DFT results

| Formula | Space group | Functional | Result |
|---|---|---|---|
| V5W4Zn | No. 123 | DFT (r2SCAN) | V-3d N(E_F) per eV per V atom 0.81; W-5d N(E_F) per eV per W atom 0.50; Zn-3d N(E_F) per eV per Zn atom 0.022 |
| Ir3Zn4 | No. 176 | DFT (r2SCAN) | Ir-5d N(E_F) per eV per Ir atom 0.69; Zn-3d N(E_F) per eV per Zn atom 0.019 |
| W4Mo4Cr | No. 69 | DFT (r2SCAN) | W-5d N(E_F) per eV per W atom 0.34; Mo-4d N(E_F) per eV per Mo atom 0.41; Cr-3d N(E_F) per eV per Cr atom 0.72 |
| Ca6In5Al | Cmmm | DFT (r2SCAN) | Ca-3d N(E_F) per eV per Ca atom 0.31; In-5s N(E_F) per eV per In atom 0.040; In-5p N(E_F) per eV per In atom 0.44; Al-3p N(E_F) per eV per Al atom 0.48 |
| Sc2AuGa | Fm-3m | DFT (r2SCAN) | Sc-3d N(E_F) per eV per Sc atom 0.69; Au-5d N(E_F) per eV per Au atom 0.12; Ga-4s N(E_F) per eV per Ga atom 0.023; Ga-4p N(E_F) per eV per Ga atom 0.20 |
| Ca2AuGe2Si | Fmmm | DFT (r2SCAN) | Ca-3d N(E_F) per eV per Ca atom 0.16; Au-5d N(E_F) per eV per Au atom 0.028; Ge-4s N(E_F) per eV per Ge atom 0.002; Ge-4p N(E_F) per eV per Ge atom 0.13; Si-3p N(E_F) per eV per Si atom 0.13 |
| V2Rh | No. 12 | DFT (r2SCAN) | V-3d N(E_F) per eV per V atom 0.81; Rh-4d N(E_F) per eV per Rh atom 0.58 |
| VCo5 | Cmmm | DFT (r2SCAN) | V-3d N(E_F) per eV per V atom 0.67; Co-3d N(E_F) per eV per Co atom 0.70 |
| Zn3GaAl | No. 186 | DFT (r2SCAN) | Zn-3d N(E_F) per eV per Zn atom 0.009; Ga-4s N(E_F) per eV per Ga atom 0.11; Ga-4p N(E_F) per eV per Ga atom 0.24; Al-3p N(E_F) per eV per Al atom 0.26 |
| MgScTa2N4 | No. 10 | DFT (r2SCAN) | Sc-3d N(E_F) per eV per Sc atom 0.27; Ta-5d N(E_F) per eV per Ta atom 0.81; N-2p N(E_F) per eV per N atom 0.13 |
| Ni2Pd8Zn | C2/m | DFT (r2SCAN) | Ni-3d N(E_F) per eV per Ni atom 0.95; Pd-4d N(E_F) per eV per Pd atom 0.68; Zn-3d N(E_F) per eV per Zn atom 0.008 |
| Y11Au4Al9 | No. 65 | DFT (r2SCAN) | Y-4d N(E_F) per eV per Y atom 0.72; Au-5d N(E_F) per eV per Au atom 0.081; Al-3p N(E_F) per eV per Al atom 0.30 |